Computed values

Calculations on Mg2Sc2N2SO (space group I4/mmm) with DFT (LDA) (remark: doubtful: it includes the strain energy of another functional's geometry) yield an enthalpy of mixing ΔH_mix from the P4/mmm end members MgScNO and MgScNS of 50.76 meV/atom.